HSE predicts that Ca2BiSbO7 (Imma) has an energy of mixing from Ca2Bi2O7 and Ca2Sb2O7 in the Imma structure of 20.43 meV/atom. GGA-PBEsol predicts that Ba12Al2Zn (I4/m) has a density of states within about 0.4 eV of the Fermi level of 1.131 states/eV per atom, a shear modulus (Hill average) of 8.22 GPa, a Young's modulus (Hill average) of 20.05 GPa, an elastic constant C11 of 17.40 GPa, an elastic constant C12 of 8.80 GPa and an elastic constant C13 of 6.67 GPa. HSE gives a neutral K vacancy (14-fold site) in K3Cu3P2 (R-3m) (32-atom cell, from the pure elements) (remark: doubtful: it includes the strain energy of another functional's geometry) a defect formation energy of 2.01 eV. AM05 gives the (11-20) surface of Y3C2 (R-3m) (9.0 Å film) a density of states within about 0.2 eV of the Fermi level of 0.405 states/eV per atom. GGA-PBEsol predicts that FeCo5Ga4 (P4/mmm, #123) has a net moment of 0.54 μB/atom. r²SCAN predicts that the (11-20) LaRhCuZn surface (R3m, #160) (8.5 Å thick) has a work function of 3.46 eV. r2SCAN+rVV10 predicts that the (100) SrRu2GeAs surface (I4mm, #107) (4.2 Å thick) has a surface energy of 1.78 J/m2. GGA-PBEsol gives W substituting for In in rock-salt InP (Fm-3m) (12.5% W) a density of states within about 0.4 eV of the Fermi level of 0.450 states/eV per atom. GGA-PBEsol predicts that the (111) L12 Pt3Sn surface (11.6 Å thick) has a work function of 5.26 eV. N12 predicts that ordered W0.5Mo0.5 (P4/nmm, #129) has a density of states within about 0.4 eV of the Fermi level of 0.590 states/eV per atom. r²SCAN gives Ni substituting for Ge in thortveitite-type Sc2Ge2O7 (C2/m) (1 in 8) a net spin moment of the cell of 4 μB and a largest spin moment on one atom of 2.078 μB. r2SCAN+SOC gives Sr2BiF2 (I4/mmm, #139) a density of states within about 0.2 eV of the Fermi level of 0.145 states/eV per atom. WC predicts that the (100) CaIn3Bi2 surface (C2/c, #15) (10.6 Å thick) (remark: doubtful) has a density of states within about 0.2 eV of the Fermi level of 0.428 states/eV per atom. r²SCAN gives a zirconium-for-scandium substitution (site 1 of 3) in MgSc3Pt2 (Pmc2_1, #26) (1 out of 12) a lattice constant a of 4.433 Å, a lattice constant b of 8.155 Å, a lattice constant c of 6.644 Å, a mean distance from the doped site to its 3 nearest neighbours of 2.819 Å and a change in volume per atom of 0.012 %. GGA-PBEsol gives Zn3Cd5Hg2Se2Te8 (Pm, #6) a density of 6.283 g/cm³, a mean distance to the nearest neighbour of 2.669 Å, a lattice constant a of 7.697 Å, a lattice constant b of 4.437 Å, a lattice constant c of 18.28 Å and a β of the conventional cell of 98.23 °. GGA-PBEsol predicts that the (110) NbNiCuAl surface (F-43m, #216) (8.5 Å thick) has a surface energy of 2.04 J/m2. r2SCAN+rVV10 predicts that a 2D sheet of In3GaSe3S (remark: doubtful) has an electron affinity of 4.24 eV. GGA-PBEsol gives a strontium-for-calcium substitution in CaIrInGa2Al (Pmma, #51) (1 out of 4) a substitution energy of 0.15 eV. vdW-DF-C09 gives HfSc5Rh4In6 (Amm2, #38) (remark: doubtful: it includes the strain energy of another functional's geometry) an energy of formation of -0.69 eV/atom. HSE predicts that the (11-20) ordered Cd0.25Zn0.75S surface (R3m, #160) (3.9 Å thick) has a surface energy of 0.31 J/m2. HSE predicts that the (110) surface of Pd5Ag3 (Fmmm) (11.4 Å film) (remark: doubtful: it includes the strain energy of another functional's geometry) has a surface energy of 1.08 J/m2. mBEEF gives Hf substituting for Ti (site 4 of 5) in Ti5VC2N4 (Cm) (1 in 15) a density of states within about 0.4 eV of the Fermi level of 0.365 states/eV per atom. HSE gives Cu2HfSSe2 (P-1, #2) a lattice constant a of 3.839 Å, a lattice constant b of 6.864 Å and a lattice constant c of 9.627 Å. HSE gives the (010) MgY2HfO6 surface (P2_1/c, #14) (5.7 Å thick) a surface energy of 1.38 J/m2.